First-principles data

Q: What does r²SCAN give for trigonal InAl2PBi2 (space group P3m1)?
A: The formation energy per atom is -0.1 eV/atom.

Q: What does RPA@r²SCAN give for L12 HfPt3 (space group Pm-3m)?
A: The formation energy per atom is -1.1 eV/atom.
When HfPt3 (P63/mmc) is measured, the formation enthalpy is -513 kJ/mol (298 K).